First-principles data

* ordered Mg0.75Cd0.25F2 (Cmmm), +3% uniaxial strain along [100]: PBEsol lattice constant a 6.897 Å, lattice constant b 6.784 Å, lattice constant c 6.284 Å, density 3.810 g/cm³, mean distance to the nearest neighbour 2.031 Å, shortest distance from Mg to its first shell of neighbours 2.009 Å
* CoFeNi2 (P4mm), +1% uniaxial strain along [001]: PBE lattice constant a 2.480 Å, lattice constant c 7.241 Å, density 8.657 g/cm³, mean distance to the nearest neighbour 2.476 Å, shortest distance from Ni to its first shell of neighbours 2.471 Å, longest distance from Ni to its first shell of neighbours 2.525 Å